Simulation summary

amorphous In2O3, In atom (bonded to 6 O; 3.45 Å from the defect) at interstitial H (charge -1; as H on metal; nearest metals In at 1.7 Å, In at 3.1 Å, In at 3.1 Å, In at 3.2 Å and In at 3.5 Å) | r2SCAN meta-GGA (remark: not checked against measurements; a learned potential made the glass; usually not the lowest form at this charge; includes a lasting rearrangement of the glass; without the cell's charged background, about 0.2 eV higher per unit of positive charge; with the core hole its sign may differ) | In 1s binding energy shift without final-state effects, relative to the In average in the defect-free film: -0.04 eV | initial-state In 1s core-level shift (CLS) from the same atom's binding energy in the pristine structure: 0.16 eV
amorphous In-Ga oxide (In:Ga = 2:1), In atom (bonded to 6 O; 3.74 Å from the defect) at an O vacancy (charge +2; the missing O was bonded to 4 In; nearest metals In at 2.1 Å, In at 2.2 Å, In at 2.4 Å, In at 2.7 Å and In at 3.2 Å) | r2SCAN meta-GGA (remark: not checked against measurements; a learned potential made the glass; without the cell's charged background, about 0.2 eV higher per unit of positive charge; with the core hole its sign may differ) | In 1s binding energy shift without final-state effects, relative to the In average in the defect-free film: -0.02 eV | initial-state In 1s core-level shift (CLS) from the same atom's binding energy in the pristine structure: 0.06 eV
a-In–Ga–Zn–O with cation ratio In:Ga:Zn = 2:3:1, In atom (with a share of the trapped electrons; neighbours O at 2.15, 2.23, 2.23 and 2.38 Å; nearest metal Ga at 2.70 Å; 1.59 Å from the defect) at an O vacancy with one H 2.5 Å away (charge -1; as H on metal; the missing O was bonded to 2 In, 1 Ga and 1 Zn; the metals nearest to the vacant site are In at 1.6 Å, Ga at 1.7 Å, Zn at 2.3 Å, In at 2.6 Å and In at 3.5 Å) | r2SCAN meta-GGA (remark: not checked against measurements; a learned potential made the glass; metals trap two of the electrons, and in HSE06 such forms are almost never as stable as charge +1; without the cell's charged background, about 0.2 eV higher per unit of positive charge; with the core hole its sign may differ) | In 1s binding energy shift without final-state effects, relative to the In average in the defect-free film: 0.41 eV | initial-state In 1s core-level shift (CLS) from the same atom's binding energy in the pristine structure: 0.25 eV
non-crystalline In-Zn oxide of metal composition In:Zn = 1:1, In atom (bonded to 6 O; 2.72 Å from the defect) at an O vacancy holding two H (charge +2; as one H on metal and a hydroxyl; the missing O was bonded to 3 In and 1 Zn; nearest metals Zn at 1.8 Å, In at 2.2 Å, In at 2.3 Å, In at 2.8 Å and In at 3.0 Å) | r2SCAN meta-GGA (remark: not checked against measurements; a learned potential made the glass; without the cell's charged background, about 0.2 eV higher per unit of positive charge; with the core hole its sign may differ) | In 1s binding energy shift without final-state effects, relative to the In average in the defect-free film: -0.19 eV | initial-state In 1s core-level shift (CLS) from the same atom's binding energy in the pristine structure: 0.06 eV
a-In–Ga–Zn–O with cation ratio In:Ga:Zn = 3:2:1, In atom (bonded to 5 O; to 6 O without the defect; 2.50 Å from the defect) at an O vacancy (charge +2; the missing O was bonded to 4 In; nearest metals In at 2.2 Å, In at 2.4 Å, In at 2.5 Å, In at 2.5 Å and In at 3.0 Å) | r2SCAN meta-GGA (remark: not checked against measurements; a learned potential made the glass; without the cell's charged background, about 0.2 eV higher per unit of positive charge; with the core hole its sign may differ) | In 1s binding energy shift without final-state effects, relative to the In average in the defect-free film: 0.21 eV | initial-state In 1s core-level shift (CLS) from the same atom's binding energy in the pristine structure: 0.37 eV
amorphous In-Ga-Zn oxide (In:Ga:Zn = 10:1:1), In atom (bonded to 6 O; 3.75 Å from the defect) at an O vacancy (charge +2; the missing O was bonded to 3 In and 1 Zn; nearest metals In at 2.0 Å, Zn at 2.2 Å, In at 2.2 Å, In at 2.9 Å and Zn at 3.1 Å) | r2SCAN meta-GGA (remark: not checked against measurements; a learned potential made the glass; includes a lasting rearrangement of the glass; without the cell's charged background, about 0.2 eV higher per unit of positive charge; with the core hole its sign may differ) | In 1s binding energy shift without final-state effects, relative to the In average in the defect-free film: 0.07 eV | initial-state In 1s core-level shift (CLS) from the same atom's binding energy in the pristine structure: 0.11 eV
amorphous In-Zn oxide (In:Zn = 5:1), In atom (bonded to 5 O and 1 H; to 6 O without the defect; 2.32 Å from the defect) at an O vacancy holding two H (charge 0; as two H on metals; the missing O was bonded to 3 In; nearest metals In at 2.0 Å, In at 2.3 Å, In at 2.5 Å, Zn at 2.9 Å and In at 3.4 Å) | r2SCAN meta-GGA (remark: not checked against measurements; a learned potential made the glass; with the core hole its sign may differ) | In 1s binding energy shift without final-state effects, relative to the In average in the defect-free film: -0.05 eV | initial-state In 1s core-level shift (CLS) from the same atom's binding energy in the pristine structure: 0.50 eV
non-crystalline In-Zn oxide of metal composition In:Zn = 1:2, In atom (with a share of the trapped electrons; neighbours O at 2.11, 2.25 and 2.30 Å; nearest metal Zn at 2.88 Å; 2.44 Å from the defect) at interstitial H (charge -1; as a hydroxyl; nearest metals Zn at 2.3 Å, In at 2.4 Å, Zn at 2.5 Å, Zn at 2.6 Å and In at 3.1 Å) | r2SCAN meta-GGA (remark: not checked against measurements; a learned potential made the glass; it may ionize in a larger cell; metals trap two of the electrons, and in HSE06 such forms are almost never as stable as charge +1; includes a lasting rearrangement of the glass; without the cell's charged background, about 0.2 eV higher per unit of positive charge; with the core hole its sign may differ) | In 1s binding energy shift without final-state effects, relative to the In average in the defect-free film: 0.37 eV | initial-state In 1s core-level shift (CLS) from the same atom's binding energy in the pristine structure: 0.21 eV
non-crystalline In-Zn oxide of metal composition In:Zn = 2:1, In atom (bonded to 6 O; 2.81 Å from the defect) at an O vacancy holding two H (charge +2; as one H on metal and a hydroxyl; the missing O was bonded to 1 In and 2 Zn; nearest metals Zn at 1.7 Å, In at 2.1 Å, Zn at 2.5 Å, In at 3.4 Å and In at 3.5 Å) | r2SCAN meta-GGA (remark: not checked against measurements; a learned potential made the glass; without the cell's charged background, about 0.2 eV higher per unit of positive charge; with the core hole its sign may differ) | In 1s binding energy shift without final-state effects, relative to the In average in the defect-free film: -0.15 eV | initial-state In 1s core-level shift (CLS) from the same atom's binding energy in the pristine structure: 0.25 eV
amorphous InGaZnO4 quenched at 3 K/ps, In atom (bonded to 6 O; 3.91 Å from the defect) at an O vacancy holding one H (charge +1; as H on metal; the missing O was bonded to 1 In, 1 Ga and 1 Zn; nearest metals Zn at 1.8 Å, In at 2.0 Å, Ga at 2.5 Å, Ga at 3.3 Å and In at 3.7 Å) | r2SCAN meta-GGA (remark: not checked against measurements; a learned potential made the glass; without the cell's charged background, about 0.2 eV higher per unit of positive charge; with the core hole its sign may differ) | In 1s binding energy shift without final-state effects, relative to the In average in the defect-free film: -0.15 eV | initial-state In 1s core-level shift (CLS) from the same atom's binding energy in the pristine structure: 0.00 eV
non-crystalline In-Zn oxide of metal composition In:Zn = 1:3, In atom (bonded to 6 O; 3.97 Å from the defect) at an O vacancy holding two H (charge +2; as one H on metal and a hydroxyl; the missing O was bonded to 3 In and 1 Zn; nearest metals Zn at 1.7 Å, In at 2.0 Å, In at 2.6 Å, In at 3.0 Å and In at 3.6 Å) | r2SCAN meta-GGA (remark: not checked against measurements; a learned potential made the glass; without the cell's charged background, about 0.2 eV higher per unit of positive charge; with the core hole its sign may differ) | In 1s binding energy shift without final-state effects, relative to the In average in the defect-free film: 0.26 eV | initial-state In 1s core-level shift (CLS) from the same atom's binding energy in the pristine structure: 0.07 eV
amorphous In-Ga-Zn oxide (In:Ga:Zn = 3:1:2), In atom (bonded to 6 O and 1 H; to 6 O without the defect; 2.07 Å from the defect) at an O vacancy holding two H (charge 0; as two H on metals; the missing O was bonded to 1 In and 2 Zn; nearest metals Zn at 2.0 Å, In at 2.0 Å, Zn at 2.3 Å, In at 3.2 Å and Ga at 3.5 Å) | r2SCAN meta-GGA (remark: not checked against measurements; a learned potential made the glass; with the core hole its sign may differ) | In 1s binding energy shift without final-state effects, relative to the In average in the defect-free film: 0.14 eV | initial-state In 1s core-level shift (CLS) from the same atom's binding energy in the pristine structure: 0.07 eV
a-In–Ga–Zn–O with cation ratio In:Ga:Zn = 3:1:1, In atom (bonded to 5 O and 1 H; to 6 O without the defect; 2.28 Å from the defect) at an O vacancy with one H 3.6 Å away (charge -1; as H on metal; the missing O was bonded to 3 In; the metals nearest to the vacant site are Ga at 1.7 Å, In at 1.7 Å, In at 2.3 Å, In at 3.1 Å and In at 3.1 Å) | r2SCAN meta-GGA (remark: not checked against measurements; a learned potential made the glass; it may ionize in a larger cell; metals trap two of the electrons, and in HSE06 such forms are almost never as stable as charge +1; without the cell's charged background, about 0.2 eV higher per unit of positive charge; with the core hole its sign may differ) | In 1s binding energy shift without final-state effects, relative to the In average in the defect-free film: 0.09 eV | initial-state In 1s core-level shift (CLS) from the same atom's binding energy in the pristine structure: 0.19 eV
non-crystalline In-Ga oxide of metal composition In:Ga = 1:1, In atom (bonded to 5 O; 3.62 Å from the defect) at interstitial H (charge +1; as a hydroxyl; nearest metals Ga at 2.4 Å, Ga at 2.5 Å, Ga at 2.5 Å, Ga at 2.6 Å and In at 3.2 Å) | r2SCAN meta-GGA (remark: not checked against measurements; a learned potential made the glass; without the cell's charged background, about 0.2 eV higher per unit of positive charge; with the core hole its sign may differ) | In 1s binding energy shift without final-state effects, relative to the In average in the defect-free film: -0.21 eV | initial-state In 1s core-level shift (CLS) from the same atom's binding energy in the pristine structure: -0.04 eV
non-crystalline In-Ga oxide of metal composition In:Ga = 3:1, In atom (bonded to 5 O and 1 H; to 6 O without the defect; 2.18 Å from the defect) at an O vacancy holding one H (charge +1; as H on metal; the missing O was bonded to 3 In and 1 Ga; nearest metals Ga at 2.0 Å, In at 2.1 Å, In at 2.2 Å, In at 2.4 Å and In at 3.6 Å) | r2SCAN meta-GGA (remark: not checked against measurements; a learned potential made the glass; without the cell's charged background, about 0.2 eV higher per unit of positive charge; with the core hole its sign may differ) | In 1s binding energy shift without final-state effects, relative to the In average in the defect-free film: 0.20 eV | initial-state In 1s core-level shift (CLS) from the same atom's binding energy in the pristine structure: 0.45 eV
amorphous In-Ga oxide (In:Ga = 1:2), In atom (bonded to 6 O; 3.43 Å from the defect) at interstitial H (charge -1; as a hydroxyl; nearest metals Ga at 2.5 Å, In at 2.7 Å, Ga at 2.8 Å, Ga at 3.0 Å and In at 3.1 Å) | r2SCAN meta-GGA (remark: not checked against measurements; a learned potential made the glass; metals trap two of the electrons, and in HSE06 such forms are almost never as stable as charge +1; without the cell's charged background, about 0.2 eV higher per unit of positive charge; with the core hole its sign may differ) | In 1s binding energy shift without final-state effects, relative to the In average in the defect-free film: 0.05 eV | initial-state In 1s core-level shift (CLS) from the same atom's binding energy in the pristine structure: -0.04 eV
a-In–Ga–Zn–O with cation ratio In:Ga:Zn = 5:1:3, In atom (bonded to 5 O; 3.67 Å from the defect) at an O vacancy (charge +2; the missing O was bonded to 2 In and 1 Ga; nearest metals In at 1.4 Å, In at 2.5 Å, Zn at 2.9 Å, Ga at 3.0 Å and Zn at 3.3 Å) | r2SCAN meta-GGA (remark: not checked against measurements; a learned potential made the glass; includes a lasting rearrangement of the glass; without the cell's charged background, about 0.2 eV higher per unit of positive charge; with the core hole its sign may differ) | In 1s binding energy shift without final-state effects, relative to the In average in the defect-free film: 0.11 eV | initial-state In 1s core-level shift (CLS) from the same atom's binding energy in the pristine structure: -0.14 eV
amorphous In-Ga-Zn oxide (In:Ga:Zn = 1:1:4), In atom (bonded to 6 O; 2.86 Å from the defect) at interstitial H (charge +1; as a hydroxyl; nearest metals Zn at 2.3 Å, Ga at 2.6 Å, Ga at 2.7 Å, In at 2.9 Å and Zn at 2.9 Å) | r2SCAN meta-GGA (remark: not checked against measurements; a learned potential made the glass; without the cell's charged background, about 0.2 eV higher per unit of positive charge; with the core hole its sign may differ) | In 1s binding energy shift without final-state effects, relative to the In average in the defect-free film: -0.46 eV | initial-state In 1s core-level shift (CLS) from the same atom's binding energy in the pristine structure: 0.19 eV
a-In–Ga–Zn–O with cation ratio In:Ga:Zn = 2:1:1, In atom (with a share of the trapped electrons; neighbours O at 2.15 and 2.55 Å; H at 2.34 Å; nearest metal Zn at 2.95 Å; 2.34 Å from the defect) at an O vacancy with one H 3.7 Å away (charge -1; as H on metal; the missing O was bonded to 1 In, 1 Ga and 1 Zn; the metals nearest to the vacant site are In at 2.2 Å, In at 2.6 Å, Ga at 3.3 Å, Zn at 3.6 Å and Ga at 3.8 Å) | r2SCAN meta-GGA (remark: not checked against measurements; a learned potential made the glass; it may ionize in a larger cell; metals trap two of the electrons, and in HSE06 such forms are almost never as stable as charge +1; includes a lasting rearrangement of the glass; without the cell's charged background, about 0.2 eV higher per unit of positive charge; with the core hole its sign may differ) | In 1s binding energy shift without final-state effects, relative to the In average in the defect-free film: 0.03 eV | initial-state In 1s core-level shift (CLS) from the same atom's binding energy in the pristine structure: 0.54 eV
a-In–Ga–Zn–O with cation ratio In:Ga:Zn = 2:1:3, In atom (bonded to 5 O; to 6 O without the defect; 3.39 Å from the defect) at interstitial H (charge -1; as a hydroxyl; nearest metals Zn at 2.3 Å, Zn at 2.4 Å, Zn at 2.5 Å, Zn at 2.6 Å and In at 2.8 Å) | r2SCAN meta-GGA (remark: not checked against measurements; a learned potential made the glass; metals trap two of the electrons, and in HSE06 such forms are almost never as stable as charge +1; includes a lasting rearrangement of the glass; without the cell's charged background, about 0.2 eV higher per unit of positive charge; with the core hole its sign may differ) | In 1s binding energy shift without final-state effects, relative to the In average in the defect-free film: 0.61 eV | initial-state In 1s core-level shift (CLS) from the same atom's binding energy in the pristine structure: 0.50 eV
a-In–Ga–Zn–O with cation ratio In:Ga:Zn = 1:1:2, In atom (bonded to 6 O; 3.86 Å from the defect) at an O vacancy holding one H (charge -1; as H on metal; the missing O was bonded to 2 In and 2 Zn; nearest metals Zn at 1.7 Å, Zn at 2.0 Å, In at 2.1 Å, In at 2.1 Å and In at 3.1 Å) | r2SCAN meta-GGA (remark: not checked against measurements; a learned potential made the glass; it may ionize in a larger cell; metals trap two of the electrons, and in HSE06 such forms are almost never as stable as charge +1; without the cell's charged background, about 0.2 eV higher per unit of positive charge; with the core hole its sign may differ) | In 1s binding energy shift without final-state effects, relative to the In average in the defect-free film: 0.27 eV | initial-state In 1s core-level shift (CLS) from the same atom's binding energy in the pristine structure: -0.03 eV
a-In–Ga–Zn–O with cation ratio In:Ga:Zn = 5:1:6, In atom (with a share of the trapped electrons; neighbours O at 2.10, 2.32, 2.35, 2.39 and 2.47 Å; nearest metal Zn at 2.72 Å; 2.86 Å from the defect) at interstitial H (charge -1; as a hydroxyl; nearest metals Zn at 2.6 Å, In at 2.7 Å, Ga at 2.8 Å, In at 2.9 Å and In at 2.9 Å) | r2SCAN meta-GGA (remark: not checked against measurements; a learned potential made the glass; it may ionize in a larger cell; metals trap two of the electrons, and in HSE06 such forms are almost never as stable as charge +1; without the cell's charged background, about 0.2 eV higher per unit of positive charge; with the core hole its sign may differ) | In 1s binding energy shift without final-state effects, relative to the In average in the defect-free film: 0.16 eV | initial-state In 1s core-level shift (CLS) from the same atom's binding energy in the pristine structure: 0.15 eV